Computed values

A (11-20)-oriented surface of AgIn (space group P-6m2) (9.7-Å-thick slab) was studied in r²SCAN, where its N(E) within ~0.2 eV of EF equals 0.358 states/eV per atom.